MgCd₂S₃ (space group P3m1, trigonal); CAM-B3LYP (remark: without LO-TO splitting); highest Γ-point phonon frequency: 383 cm⁻¹
HfNiCuIn (space group F-43m); GGA-PBEsol (remark: without LO-TO splitting); highest Γ-point phonon frequency: 183 cm⁻¹
SrLaAuS₃ (space group Cmcm, orthorhombic), same cell size and shape as SrYAuS₃; r²SCAN (remark: without LO-TO splitting); highest Γ-point phonon frequency: 302 cm⁻¹
RhCu₈ (space group I4/mmm, tetragonal); r²SCAN (remark: without LO-TO splitting); highest Γ-point phonon frequency: 240 cm⁻¹
NaSr₂LiCl₆ (space group R3, rhombohedral); PET-OMAD-S (machine-learned potential) (remark: without LO-TO splitting); highest Γ-point phonon frequency: 228 cm⁻¹
Ga₆Se₅S (space group P3m1, trigonal); rVV10 (remark: without LO-TO splitting); highest Γ-point phonon frequency: 304 cm⁻¹
BaAgAuTe₂ (space group Cmme, orthorhombic); GGA-PBEsol (remark: without LO-TO splitting); highest Γ-point phonon frequency: 196 cm⁻¹
Ru4Zn3NiP4 (space group P-43m); HSE (remark: without LO-TO splitting); highest Γ-point phonon frequency: 393 cm⁻¹
RbLiGa₂S₄ (space group I4̄, tetragonal), biaxially strained by +3% in the (100) plane, cell otherwise fixed; HSE (remark: without LO-TO splitting); highest Γ-point phonon frequency: 359 cm⁻¹
ordered Hg₀.₄Cd₀.₆S (space group R3m, rhombohedral); r²SCAN (remark: without LO-TO splitting); highest Γ-point phonon frequency: 290 cm⁻¹
Mn₄Zn₃GaSi₄ (space group Amm2, orthorhombic); r²SCAN (remark: without LO-TO splitting); highest Γ-point phonon frequency: 375 cm⁻¹
HgZn₄SSe₄ (space group R3m, rhombohedral), (101̄0)-plane biaxial strain: -0.5%; GGA-PBEsol (remark: without LO-TO splitting); highest Γ-point phonon frequency: 316 cm⁻¹